Calculated properties

TaSi$_{2}$ (P6$_{2}$22), Co interstitial ($\mathrm{Co_{i}}$); PBEsol on r²SCAN geometries (remark: not checked against measurements); solution energy (against bulk Co) 1.05 eV
TaN (P-6m2), B interstitial ($\mathrm{B_{i}}$), most stable site, B taken from α-rhombohedral B; PBEsol on rescaled r²SCAN geometries (remark: not checked against measurements); solution energy (without zero-point energy) 5.06 eV
amorphous SiOC (9 at.% C, no H, modeled as Si$_{42}$C$_{10}$O$_{64}$), one NO molecule, guest in the most stable position of one cell, its centre 3.04 Å from the nearest atom of the empty glass, nearest guest–host pair N–O at 2.99 Å; r²SCAN on r²SCAN+rVV10 geometries (remark: not checked against measurements; the glass is a bond-switching model; the search can miss sites where the gas takes an electron or reacts); solution energy (from the free gas, negative if bound) -0.14 eV
amorphous Si$_{36}$N$_{22}$C$_{28}$H$_{54}$ (SiCN:H, [H] = 39 at.%), one triplet O2 molecule, guest in the most stable position of one cell, its centre 2.31 Å from the nearest atom of the empty glass, nearest guest–host pair O–H at 2.39 Å; r²SCAN on r²SCAN+rVV10 geometries (remark: not checked against measurements; the glass is a bond-switching model; the search can miss sites where the gas takes an electron or reacts); solution energy (from the free gas, negative if bound) 0.02 eV
an extra Ru atom in amorphous LaAlO3, charge +4, Fermi level at mid-gap, mean over cells' lowest sites; r²SCAN+rVV10 on r²SCAN geometries (remark: not checked against measurements; a learned potential made the glass); solution energy (against bulk Ru) 4.21 eV; solution energy (against a free Ru atom) -2.46 eV
Ni$_{3}$Si (Pm-3m), O bound to the Si vacancy, O coordination: 4 Ni, incl. E$_{f}$(V_Si) vs. elemental Si, O source: O$_{2}$ gas; DFT (r2SCAN) (remark: not checked against measurements); solution energy (without zero-point energy) 3.27 eV; solution energy (with zero-point energy) 3.29 eV
NiSi (Pnma), Zn on Si's site, rich limits set by the pure elements or spontaneous vacancies, ignoring other compounds; DFT (r2SCAN) (remark: not checked against measurements); solution energy (Ni-rich, Zn from bulk Zn) -0.49 eV; solution energy (Si-rich, Zn from bulk Zn) 0.46 eV
interstitial Cu in amorphous Ga$_{2}$O$_{3}$, net charge +2, Fermi energy at midgap, cell average over ground-state sites; HSE06 on r²SCAN geometries (remark: not checked against measurements; a learned potential made the glass; the glass settled further in some cells); solution energy (against a free Cu atom) -4.52 eV
AlRu (Pm-3m), He interstitial ($\mathrm{He_{i}}$), most favorable site, He coordination: 2 Ru + 4 Al, reference state: He(g); RPBE on rescaled r²SCAN geometries (remark: not checked against measurements); solution energy (without zero-point energy) 4.70 eV; solution energy (with zero-point energy from r2SCAN) 4.80 eV
Ti$_{2}$N (P4$_{2}$/mnm), Ta interstitial ($\mathrm{Ta_{i}}$); PBEsol on r²SCAN geometries (remark: not checked against measurements; it pushes an atom of Ti off its site); solution energy (against bulk Ta) 5.36 eV
TiC (Fm-3m), Ru on the C site ($\mathrm{Ru_{C}}$), chemical potentials bounded by the elemental phases or spontaneous vacancy formation, competing compounds not considered; DFT (r2SCAN) (remark: not checked against measurements); solution energy (Ti-rich, Ru from bulk Ru) 5.28 eV; solution energy (C-rich, Ru from bulk Ru) 6.08 eV
NiAl (Pm-3m), B trapped at a vacancy of Al, B next to 8 Ni and 6 Al, including the vacancy's formation, B taken from B2H6 with release of H2, removed Al referred to the pure element; RPBE on rescaled r²SCAN geometries (remark: not checked against measurements); solution energy (without zero-point energy) 2.35 eV; solution energy (with zero-point energy from r2SCAN) 1.97 eV